Computed values

formula; space group; case; functional; result
Zr₁₀Al₆O; P3̄1m; neutral V_Zr center (site 2 of 3), 34-site supercell, all Δμ = 0 relative to the elemental phases; PET-MAD-S 1.6 (machine-learned potential); E_form 2.37 eV
dhcp cobalt; -; (0001)-oriented surface, 13.9 Å slab; DFT (LDA); total magnetic moment per atom 1.58 μB per atom
2H-SiC; P63mc; (10-10) surface, 16.0 Å film, hydrogen-capped; DFT-PBE; electron affinity 2.42 eV
Ti₃MoSi₄; Pm; -; DFT (LDA); N(E) within ~0.4 eV of E_F 0.591 states/eV per atom